First-principles data

Task: estimate the DFT (LDA) result for the (100) surface of Cs3AuGe4 (space group Pmmn) (10.7 Å film).
Answer: valence band maximum below the vacuum level 2.73 eV

Task: estimate the DFT (LDA) result for ordered Cs₀.₅Na₀.₅CdSb(112̄0) surface (space group P3̄m1) (4.8 Å thick film).
Answer: valence band maximum below the vacuum level 3.82 eV

Q: What does DFT (LDA) give for a free-standing 2D crystal of BiSb₅SeTe₈ (space group Cm) (1-layer) (remark: doubtful)?
A: The valence band maximum below the vacuum level is 5.16 eV.

Task: estimate the DFT-PBEsol result for ordered YP₀.₈Sb₀.₂(112̄0) surface (space group R3̄m) (4.0 Å thick film).
Answer: valence band maximum below the vacuum level 4.21 eV

Task: estimate the LAK result for the neutral Sb vacancy in a sheet of SbTeCl (36-atom simulation cell) (remark: doubtful).
Answer: valence band maximum below the vacuum level 5.29 eV

Task: estimate the r²SCAN+rVV10 result for YTaN₂O(1 0 0) surface (space group Pnma) (11.4 Å thick film).
Answer: valence band maximum below the vacuum level 5.69 eV

Q: What does DFT-HSE06 give for La₂ScTiO₆(0 1 0) surface (space group P2₁/c) (8.5 Å thick film)?
A: The valence band maximum below the vacuum level is 3.72 eV.

Q: What does LAK give for Mg₃S₂Se(0 1 0) surface (space group Cc) (12.2 Å thick film)?
A: The valence band maximum below the vacuum level is 6.64 eV.